| crystal | symmetry | system | theory | remark | lowest optical phonon frequency at Γ (imaginary shown as negative) [cm^-1] |
|---|---|---|---|---|---|
| monoclinic AlBi₃Mo₄N₁₂ | C2 | - | PET-OMAD-S (machine-learned potential) | - | 55.65 |
| monoclinic RbAsBr₄ | C2 | - | SevenNet-l3i5 (machine-learned potential) | - | 25.43 |
| monoclinic C₇H₁₀O₅ | P2₁ | - | HSE06+D3(BJ) | - | 41.13 |
| Au6Si | P4/mmm | - | PBEsol | - | 53.65 |
| rhombohedral NiPbBr₆ | R3̄ | - | PBEsol | - | 40.35 |
| monoclinic C₈H₁₀N₂O₃ | Cc | at a pressure of 2 GPa | PET-OMat-S+D3(BJ) (machine-learned potential) | - | -188.0 |
| monoclinic digallium pentatelluride | C2/m | - | MACE-MPA-0 (machine-learned potential) | doubtful: it relaxed to a cell whose proportions differ from the given one's by over 8% | 27.15 |
| hcp ruthenium | P6₃/mmc | - | LDA | - | 204.1 |
| orthorhombic B₃P₂As | Pmm2 | - | PET-OMat-S (machine-learned potential) | - | 145.5 |
| tetragonal CaNiCoC₂ | I4̄m2 | - | PET-OMat-S (machine-learned potential) | - | 119.7 |
| monoclinic CoPt₄Ni₈ | C2/m | - | MACE-MPA-0 (machine-learned potential) | - | 62.51 |
| Tl2MgH4 | I4/mmm | - | HSE06 | - | -160.4 |
| trigonal Ge₃Sn₈C | P3m1 | - | MACE-MPA-0 (machine-learned potential) | - | 17.41 |
| orthorhombic ScAl₂N₃ | Amm2 | - | PET-OMAD-S (machine-learned potential) | - | 19.63 |
| tetragonal GeSc₂Te₄ | I4̄ | - | PET-MAD-S 1.6 (machine-learned potential) | - | 44.08 |
| rhombohedral Cs₂FeSe₂O₆ | R3̄m | - | MACE-MPA-0 (machine-learned potential) | - | 61.68 |